Computed values

At the RPBE//r2SCAN+rVV10 level, the reaction Sc(py)* + 3 F* → Sc vacancy + ScF3(py)(g) (py = pyridine) at a top Sc atom (originally bonded to 6 F) on six-coordinated surface site of ScF3(100) (1.62 nm² surface cell) (remark: not checked against measurements; a state may be metastable; includes a rearrangement of the surface; the vacancy's form may be peculiar to r2SCAN+rVV10) shows a desorption energy of the etching product of 3.13 eV. At the ωB97M-V//r2SCAN+rVV10 level, the reaction Cu(CF3COO)* → Cu vacancy + Cu(CF3COO)(g) at a top Cu atom (originally bonded to 3 Cl) on CuCl(110) surface (1.60 nm² surface cell) (remark: not checked against measurements; the whole slab distorted, so it may not be the real surface) shows a desorption energy of the etching product of 2.42 eV. At the RPBE//r2SCAN+rVV10 level, the reaction Al(Me2amd)* + 2 F* → Al vacancy + AlF2(Me2amd)(g) (Me2amd = N,N'-dimethylacetamidinate) at a top Al atom (originally bonded to 6 F) on α-AlF3(01-12) at the hexacoordinated surface site (1.92 nm² surface cell) (remark: not checked against measurements) shows a desorption energy of the etching product of 2.84 eV.